Simulation summary

OSG (SiCOH) with two methyl groups per three Si atoms (modeled as Si$_{27}$C$_{18}$O$_{45}$H$_{54}$), reaction Si-CH3 + NH3 → Si-NH2 + CH4 of one molecule with one Si-CH3 bond, pre-reaction complex at one 1.83 Å Si–C bond chosen for a low-energy transition state, attacked Si bonded to 3 O and 1 C, leaving C bonded to 3 H and 1 Si at 110°, 110° and 112° to that bond by r²SCAN+rVV10 (remark: the glass is a bond-switching model) -> Bader charge of the attacked Si 3.13 e, Bader charge of the leaving C -0.67 e, Bader charge of the molecule's N -1.31 e, Bader charge of the transferred H 0.47 e